Formula, Symmetry, Theory, Hole mass (harmonic mean over directions) [m_e], Median energy of the optical transitions [eV]
MgAl2SiO6, "P-3m1, No. 164", r2SCAN+D3(BJ), 1.296, 12.96